First-principles data

Within r2SCAN-D4/SMD//B3LYP-D4, the aqueous GeH2(OH)-SeGeH3 + OH⁻ reaction (Ge–Se cleavage, GeSe cluster model) (1 M etchant, +3 explicit H2O, direct reaction, no adduct formed) (remark: this method missed its lab check) is found to have a Gibbs free energy of activation ΔG‡ at 25 °C for the greatest climb from the reactants or any previously reached minimum of 32.6 kJ/mol and a log10 of the Eyring rate constant per bond (s⁻¹) at 25 °C and 1 M etchant of 7.1. the aqueous oxidation of the Ge-Si bond of GeH2-Si on an edge of a ten-atom cage cut from silicon and capped with H, as on a (100) face, with Si elsewhere (a cluster model of SiGe) by H2O2 (microsolvated by 3 additional waters, etchant at 1 mol L⁻¹, alternative to the lowest-energy path found, oxidation in a single step) was studied in LC-ωPBE-D3(BJ)/SMD//B3LYP-D4 (remark: this method missed its lab check; ωB97M-V's barriers for Ge and SiGe are far above those from measured etch rates), where its Gibbs free energy of activation ΔG‡ at 25 °C for the greatest climb from the reactants or any previously reached minimum equals 175.7 kJ/mol. Within r2SCAN-D4/SMD//B3LYP-D4, the aqueous cleavage of the Si-H bond of Si(OH)3-H by HF with H3O⁺ (3 further explicit waters, etchant at 1 mol/L, its parts already together, associative path) (remark: this method missed its lab check) is found to have a Gibbs free energy of activation ΔG‡ at 25 °C for the greatest climb from the reactants or any previously reached minimum of 59.9 kJ/mol and a per-bond log10 TST rate (rate in s⁻¹) for 1 M preassociated etchant at T = 25 °C of 2.3. acid hydrolysis of the Ga–O bond in the Ga2O3 cluster model GaF2(H2O)-OGa(OH)2(H2O) by aqueous H3O⁺ (explicit solvation by 3 extra waters, 1 molar etchant, hydrolytic mechanism) was studied in ωB97M-V/C-PCM//B3LYP-D4 (remark: this method missed its lab check; the metal has fewer neighbors than in many solids, so may react far more easily than its film; the metal may hold too few waters; ωB97M-V's barriers on metals are below measured ones; forms with a further bridge, which can be much lower, were left out), where its Gibbs free energy of activation ΔG‡ at 25 °C for the greatest climb from the reactants or any previously reached minimum equals 57.6 kJ/mol and its log10 of the Eyring rate constant per bond (s⁻¹) at 25 °C and 1 M etchant equals 2.7. the Ge–Ge bond-breaking reaction of NH4⁺/HF2⁻ with GeH(OH)2-GeH3, a cluster model for germanium, in water (3 additional explicit water molecules, 1 M preassociated etchant, associative pathway) was studied in ωB97M-V/C-PCM//B3LYP-D4 (remark: this method missed its lab check; ωB97M-V's barriers for Ge and SiGe are far above those from measured etch rates), where its Gibbs free energy of activation ΔG‡ at 25 °C for the greatest climb from the reactants or any previously reached minimum equals 129.9 kJ/mol and its per-bond log10 TST rate (rate in s⁻¹) for 1 M preassociated etchant at T = 25 °C equals -10.0. Within LC-ωPBE-D3(BJ)/SMD//B3LYP-D4, the splitting of Si(GeH3)3-GeH3 (model cluster for SiGe) at its Si–Ge bond by the HF2⁻ anion together with the NH4⁺ cation in aqueous medium (associative mechanism, not the lowest pathway located, 3 additional explicit waters, preformed etchant complex at 1 mol/L) (remark: this method missed its lab check; ωB97M-V's barriers for Ge and SiGe are far above those from measured etch rates) is found to have a Gibbs free energy of activation ΔG‡ at 25 °C for the greatest climb from the reactants or any previously reached minimum of 132.5 kJ/mol. the H2O2-induced oxidation in water of the In–P linkage in an In(OH)2(H2O)–PH2 cluster representing InP (alternative path (not the lowest found) via multi-step oxidation, 2 extra explicit waters, 1 M etchant) was studied in LC-ωPBE-D3(BJ)/SMD//B3LYP-D4 (remark: this method missed its lab check; the metal has fewer neighbors than in many solids, so may react far more easily than its film; the metal may hold too few waters; ωB97M-V's barriers on metals are below measured ones), where its Gibbs free energy of activation ΔG‡ at 25 °C for the greatest climb from the reactants or any previously reached minimum equals 161.4 kJ/mol. the hydrolytic cleavage of Si(OSiH3)(CH3)2-OSiH3 (model cluster for low-k SiOCH) at its Si–O bond with the aid of NH3 in aqueous medium (1 M etchant, 3 more waters treated explicitly, associative channel) was studied in r2SCAN-D4/SMD//B3LYP-D4 (remark: this method missed its lab check), where its Gibbs free energy of activation ΔG‡ at 25 °C for the greatest climb from the reactants or any previously reached minimum equals 81.1 kJ/mol and its log10 of the Eyring rate constant per bond (s⁻¹) at 25 °C and 1 M etchant equals -1.4. Within LC-ωPBE-D3(BJ)/SMD//B3LYP-D4, the aqueous oxidation of the Si-P bond of SiH2(OH)-PH2 (a cluster model of phosphorus-doped silicon) by peracetic acid (3 further explicit waters, etchant at 1 mol/L, a second alternative to the lowest path found, multistep oxidation) (remark: this method missed its lab check) is found to have a Gibbs free energy of activation ΔG‡ at 25 °C for the greatest climb from the reactants or any previously reached minimum of 116.5 kJ/mol. the solution-phase (aqueous) cleavage of Ge-O in GeH3-OH by the OH⁻ ion (1 M etchant, 3 more waters treated explicitly, associative channel) was studied in ωB97M-V/SMD//B3LYP-D4 (remark: this method missed its lab check), where its Gibbs free energy of activation ΔG‡ at 25 °C for the greatest climb from the reactants or any previously reached minimum equals 39.1 kJ/mol, its log10 of the Eyring rate constant per bond (s⁻¹) at 25 °C and 1 M etchant equals 5.9 and its per-bond log_10(k_TST/L mol⁻¹ s⁻¹) at 25 °C in the dilute limit equals 5.9. Within ωB97M-V/C-PCM//B3LYP-D4, HF-mediated Mo–O bond scission in the MoO3 model cluster MoO2(OH)-OMoO2OH in water (with 6 more explicit water molecules and 1 mol dm⁻³ etchant, entering group attaches to the metal first, not the most favourable route found) (remark: this method missed its lab check; the metal has fewer neighbors than in many solids, so may react far more easily than its film; the metal may hold too few waters; ωB97M-V's barriers on metals are below measured ones; forms with a further bridge, which can be much lower, were left out) is found to have a Gibbs free energy of activation ΔG‡ at 25 °C for the greatest climb from the reactants or any previously reached minimum of 71.2 kJ/mol. Within ωB97M-V/SMD//B3LYP-D4, hydrolytic Si–N scission by the acid H3O⁺(aq) in a Si(NH2)3-NH2 cluster representing silicon nitride (no added explicit water, 1 mol L⁻¹ etchant, associative reaction path) (remark: this method missed its lab check; with so few waters the barrier may be far off; ωB97M-V's Si-N barriers are far below those from measured etch rates) is found to have a Gibbs free energy of activation ΔG‡ at 25 °C for the greatest climb from the reactants or any previously reached minimum of 62.1 kJ/mol and a log10 of the Eyring rate constant per bond (s⁻¹) at 25 °C and 1 M etchant of 1.9. Within PBE0-D3(BJ)/SMD//B3LYP-D4, the aqueous oxidation of the Si-Si bond of SiH2(NH2)-SiH3 (a cluster model of silicon-rich nitride) by H2O2 (alternative path (not the lowest found) via multi-step oxidation, 3 extra explicit waters, 1 M etchant) (remark: this method missed its lab check; rough, as a constrained structure stands in for a saddle) is found to have a Gibbs free energy of activation ΔG‡ at 25 °C for the greatest climb from the reactants or any previously reached minimum of 65.0 kJ/mol. Within ωB97M-V/SMD//B3LYP-D4, Si–O bond scission in Si(OSiH3)(CH3)2-OSiH3, a molecular model of low-k organosilicate glass, via acidic hydrolysis with H3O⁺ in water (extra explicit waters: 3, etchant: 1 M, mechanism: associative, path: alternative to the lowest found) (remark: this method missed its lab check; probably too high, as the hydronium must stay beside the bond) is found to have a Gibbs free energy of activation ΔG‡ at 25 °C for the greatest climb from the reactants or any previously reached minimum of 91.1 kJ/mol. the aqueous cleavage of the Si-O bond of Si(OH)2-O in the ring Si(OH)2O(Si(OH)2O) (a cluster model of strained SiO2) by H3PO4 (extra explicit waters: 3, etchant: 1 M, mechanism: associative, path: alternative to the lowest found) was studied in LC-ωPBE-D3(BJ)/SMD//B3LYP-D4 (remark: this method missed its lab check; a structure keeps a stray imaginary mode), where its Gibbs free energy of activation ΔG‡ at 25 °C for the greatest climb from the reactants or any previously reached minimum equals 22.1 kJ/mol. the aqueous cleavage of the Si-H bond of Si-H on the dimer of a nine-atom cage cut from Si(100) and capped with H (a cluster model of silicon) by NH2O⁻ (3 further explicit waters, etchant at 1 mol/L, a second alternative to the lowest path found, associative path) was studied in LC-ωPBE-D3(BJ)/SMD//B3LYP-D4 (remark: this method missed its lab check; rough, as a constrained structure stands in for a saddle), where its Gibbs free energy of activation ΔG‡ at 25 °C for the greatest climb from the reactants or any previously reached minimum equals 86.4 kJ/mol. Within ωB97M-V/SMD//B3LYP-D4, the aqueous-phase reaction of H2O2 with the germanium silicate model cluster GeF3–OSi(OH)3 that breaks the Ge–O bond but preserves the O–O bond (1 M etchant, 3 more waters treated explicitly, associative channel) (remark: this method missed its lab check; counts from a minimum that may not be reached) is found to have a ΔG‡(25 °C, largest rise from reactants or any earlier minimum, incl. off-path) of 46.8 kJ/mol and a log10 of the Eyring rate constant per bond (s⁻¹) at 25 °C and 1 M etchant of 4.6. the reaction in which HOCl oxidizes the Si-Si bond of the silicon model cluster Si(SiH3)(OH)2-SiH3 in water (3 extra explicit waters, c(etchant) = 1 mol/L, oxidation in one step) was studied in DLPNO-CCSD(T)/CBS//B3LYP-D4 plus ωB97M-V/SMD solvation (remark: this method missed its lab check; only the oxidant's O transfer was searched, and its Cl transfer may be much faster), where its Gibbs free energy of activation ΔG‡ at 25 °C for the greatest climb from the reactants or any previously reached minimum equals 84.3 kJ/mol and its log10 of the Eyring rate constant per bond (s⁻¹) at 25 °C and 1 M etchant equals -2.0. the splitting of TaO(OH)2-OTaO(OH)2 (model cluster for Ta2O5) at its Ta–O bond by the HF2⁻ anion together with the NH4⁺ cation in aqueous medium (explicit solvation by 3 extra waters, 1 molar etchant in preassociated form, bond from metal to entering group formed first) was studied in PBE0-D3(BJ)/SMD//B3LYP-D4 (remark: this method missed its lab check; rough, as its top isn't a saddle; the metal has fewer neighbors than in many solids, so may react far more easily than its film; the metal may hold too few waters; ωB97M-V's barriers on metals are below measured ones; forms with a further bridge, which can be much lower, were left out), where its Gibbs free energy of activation ΔG‡ at 25 °C for the greatest climb from the reactants or any previously reached minimum equals 54.6 kJ/mol and its per-bond log10 TST rate (rate in s⁻¹) for 1 M preassociated etchant at T = 25 °C equals 3.2. Within ωB97M-V/C-PCM//B3LYP-D4, the splitting of Si(GeH3)2(OH)-GeH3 (model cluster for SiGe) at its Si–Ge bond by the HF2⁻ anion together with the NH4⁺ cation in aqueous medium (3 additional explicit water molecules, 1 M preassociated etchant, associative pathway) (remark: this method missed its lab check; ωB97M-V's barriers for Ge and SiGe are far above those from measured etch rates) is found to have a Gibbs free energy of activation ΔG‡ at 25 °C for the greatest climb from the reactants or any previously reached minimum of 65.2 kJ/mol and a per-bond log10 TST rate (rate in s⁻¹) for 1 M preassociated etchant at T = 25 °C of 1.4. Within LC-ωPBE-D3(BJ)/SMD//B3LYP-D4, the Cl2-induced oxidation in water of the In–As linkage in an In(OH)2(H2O)–AsH2 cluster representing InAs (3 extra explicit H2O, [etchant] = 1 M, multistep oxidation pathway) (remark: this method missed its lab check; another path, with a much lower barrier, may be taken instead; rough, as its top isn't a saddle; the metal has fewer neighbors than in many solids, so may react far more easily than its film; the metal may hold too few waters; ωB97M-V's barriers on metals are below measured ones) is found to have a Gibbs free energy of activation ΔG‡ at 25 °C for the greatest climb from the reactants or any previously reached minimum of 7.6 kJ/mol and a log10 of the Eyring rate constant per bond (s⁻¹) at 25 °C and 1 M etchant of 11.5. Within r2SCAN-D4/SMD//B3LYP-D4, the aqueous-phase reaction of HF2⁻ with Ge(OH)F2-GeH3 (Ge cluster model) that breaks the Ge-Ge bond (extra explicit waters: 3, etchant: 1 M, mechanism: associative, path: alternative to the lowest found) (remark: this method missed its lab check; rough, as a constrained structure stands in for a saddle; ωB97M-V's barriers for Ge and SiGe are far above those from measured etch rates) is found to have a Gibbs free energy of activation ΔG‡ at 25 °C for the greatest climb from the reactants or any previously reached minimum of 121.8 kJ/mol. Within PBE0-D3(BJ)/SMD//B3LYP-D4, the reaction of aqueous H2PO4⁻ with the arsenic-doped oxide model cluster Si(OH)3-OAs(OH)2 that breaks the Si–O bond (extra explicit waters: 3, etchant: 1 M, mechanism: associative, path: alternative to the lowest found) (remark: this method missed its lab check) is found to have a Gibbs free energy of activation ΔG‡ at 25 °C for the greatest climb from the reactants or any previously reached minimum of 62.2 kJ/mol. Within ωB97M-V/SMD//B3LYP-D4, the reaction in which H2SO5 oxidizes the Si-Si bond of the silicon model cluster Si(SiH3)(OH)2-SiH3 in water (microsolvated by 3 additional waters, 1 M etchant with its components preassociated, oxidation in a single step) (remark: this method missed its lab check) is found to have a Gibbs free energy of activation ΔG‡ at 25 °C for the greatest climb from the reactants or any previously reached minimum of 93.6 kJ/mol and a per-bond log10 TST rate (rate in s⁻¹) for 1 M preassociated etchant at T = 25 °C of -3.6.